DFT results

| Compound | Space group | System | Method | Remark | Result |
|---|---|---|---|---|---|
| TaVRu2 | P4/mmm | (110) surface, 4.1 Å film | PBEsol | - | DOS within ~0.2 eV of EF 1.265 states/eV per atom |
| hexagonal palladium silicide (10-10) surface | P-62m | 22.4 Å thick film | PBE | - | DOS within ~0.2 eV of EF 0.236 states/eV per atom |
| orthorhombic Mo3Al (010) surface | Immm | 4.4 Å thick film | PBE | - | DOS within ~0.2 eV of EF 1.155 states/eV per atom |
| cubic Li3In | Fm-3m | - | WC | - | DOS within ~0.2 eV of EF 0.406 states/eV per atom; mean Fermi velocity ⟨vF⟩ 8.321 10⁵ m/s |
| ZrP2 | Pnma | (010) surface, 3.5 Å film | PBEsol | doubtful | DOS within ~0.2 eV of EF 0.315 states/eV per atom |
| hexagonal Pt2B (10-10) surface | P63/mmc | 10.2 Å thick film | PBE | doubtful: the cells may differ in a second way, such as a distortion that only some of them made, so their differences needn't come from the stated change | DOS within ~0.2 eV of EF 0.460 states/eV per atom |
| monoclinic ordered AlAs0.5Sb0.5 | Cm | - | PBEsol | - | DOS within ~0.2 eV of EF 0.363 states/eV per atom; GH 36.75 GPa; isotropic Young's modulus in the Voigt–Reuss–Hill (VRH) scheme 94.48 GPa |
| TaNb3O8 | Cmmm | (010) surface, 7.0 Å film | RPBE | - | DOS within ~0.2 eV of EF 0.556 states/eV per atom |
| bcc tantalum (001) surface | - | 11.5 Å thick film | rVV10 | - | DOS within ~0.2 eV of EF 1.019 states/eV per atom |
| Cu3Ti-type Cu3Sn (100) surface | - | 8.4 Å thick film | LDA | - | DOS within ~0.2 eV of EF 0.311 states/eV per atom |
| MoAl5 | P6322 | (10-10) surface, 4.3 Å film | r²SCAN+rVV10 | - | DOS within ~0.2 eV of EF 0.613 states/eV per atom |
| monoclinic TiMoGe2Si2 | C2 | - | r2SCAN | - | DOS within ~0.2 eV of EF 0.402 states/eV per atom |
| ThCr2Si2-type SrCo2P2 | I4/mmm | (101) surface, 3.5 Å film | LDA | doubtful | DOS within ~0.2 eV of EF 0.897 states/eV per atom; spin polarisation in the vicinity of the Fermi level -19.44 % |
| tetragonal LaCu2Sn2 (100) surface | P4/nmm | 6.7 Å thick film | PBEsol | doubtful | DOS within ~0.2 eV of EF 0.525 states/eV per atom |
| trigonal Co2Pd (11-20) surface | P-3m1 | 3.9 Å thick film | PBE | - | DOS within ~0.2 eV of EF 1.184 states/eV per atom; spin polarisation in the vicinity of the Fermi level -69.94 %; largest on-site spin moment 2.026 μB |
| iridium | - | (001)-oriented film, ca. 10 Å thick, outermost iridium exchanged for ruthenium | PBE | - | DOS within ~0.2 eV of EF 1.168 states/eV per atom |
| tetragonal indium (110) surface | I4/mmm | 19.5 Å thick film | LDA | - | DOS within ~0.2 eV of EF 0.544 states/eV per atom |
| monoclinic NbWS2Te2 | Cm | isolated sheet, 2 ML | LDA | - | DOS within ~0.2 eV of EF 0.663 states/eV per atom |
| CsCl-type iron monoaluminide (110) surface | - | 8.2 Å thick film | PBE | - | DOS within ~0.2 eV of EF 0.942 states/eV per atom; spin polarisation in the vicinity of the Fermi level -57.19 %; largest on-site spin moment 2.102 μB |
| ZrWC2 | - | (11-20) film, about 9 Å thick (on the ordered crystal's own axes), with Ta for the outermost W | PBE | - | DOS within ~0.2 eV of EF 0.494 states/eV per atom |
| orthorhombic osmium diboride | Pmmn | - | PBE | - | DOS within ~0.2 eV of EF 0.205 states/eV per atom |
| trigonal BaGa4Sn (11-20) surface | P3m1 | 7.1 Å thick film | PBEsol | - | DOS within ~0.2 eV of EF 0.250 states/eV per atom |
| monoclinic NiCu5 (010) surface | C2/m | 3.8 Å thick film | LDA | doubtful | DOS within ~0.2 eV of EF 0.557 states/eV per atom |
| α-silver(II) fluoride | Pbca | isolated sheet, 2 ML | LDA | - | DOS within ~0.2 eV of EF 0.544 states/eV per atom |
| tetragonal AgNiAl (110) surface | I4mm | 4.2 Å thick film | PBE | - | DOS within ~0.2 eV of EF 0.583 states/eV per atom |
| CrNi3 | I4/mmm | - | r2SCAN | not the ground state | DOS within ~0.2 eV of EF 0.884 states/eV per atom; mean Fermi velocity ⟨vF⟩ 2.651 10⁵ m/s; spin polarisation in the vicinity of the Fermi level 53.91 %; largest on-site spin moment 1.998 μB |
| ε-tantalum nitride | P-62m | - | LDA | - | DOS within ~0.2 eV of EF 0.095 states/eV per atom |
| MnP-type platinum silicide (001) surface | - | 5.9 Å thick film | PBE | - | DOS within ~0.2 eV of EF 0.522 states/eV per atom |
| TaNb2C3 | I4/mmm | (001) surface, 20.0 Å film | r2SCAN | - | DOS within ~0.2 eV of EF 0.300 states/eV per atom |
| PdNiSi2 | P4mm | (110) surface, 4.6 Å film | PBEsol | doubtful: the k-mesh, or the interpolation on it, may be too coarse | DOS within ~0.2 eV of EF 0.290 states/eV per atom |
| tetragonal RuPd2NiGe2 (001) surface | P-4m2 | 6.4 Å thick film | r2SCAN | - | DOS within ~0.2 eV of EF 1.035 states/eV per atom |
| orthorhombic PtSn4 (001) surface | Ccce | 9.6 Å thick film | PBEsol | - | DOS within ~0.2 eV of EF 0.546 states/eV per atom |